Simulation summary

We ran HSE06 on NiTiSi₃ (#65) and found that its average volume per atom is 14.0 Å³ per atom.
We ran r2SCAN on TiCo₂Si₂ (#139) and found that its D(E) averaged from about 0.2 eV below to about 0.2 eV above E_F is 0.485 states/eV per atom, its G_VRH is 103.3 GPa, its Young's modulus E in the Hill approximation is 263.6 GPa, its elastic stiffness constant C11 is 309.5 GPa, its elastic stiffness constant C12 is 136.3 GPa and its elastic stiffness constant C13 is 126.8 GPa.